Calculated properties

titanium diboride (P6/mmm), vacancy-mediated Mo diffusion, substitutional on the Ti site, paired with a Ti vacancy, chemical potentials limited by the elemental phases or spontaneous vacancy formation, competing compounds neglected by optB86b-vdW on r2SCAN geometries (remark: the same calculation in r2SCAN missed its lab check; may not be converged with the cell's size; diffusion in real samples may be far faster) => activation energy of diffusion with equilibrium vacancies (Ti-rich) 11.95 eV, activation energy of diffusion with equilibrium vacancies (B-rich) 8.66 eV
Y on Si's site in a stack of amorphous SiO2 between Mo(110) electrodes with 1.8 more O per nm², 3.9 Å from the electrode's outer plane at interface 1, in the amorphous SiO2, at a site bonded to 4 O, 8.9×10¹³ per cm² by DFT (PBEsol) (remark: one site in one model; the defect moves or rebonds away from this site) => number of Bader electrons that the electrode gains from the defect -0.39, Bader charge of the Y atom 2.19 e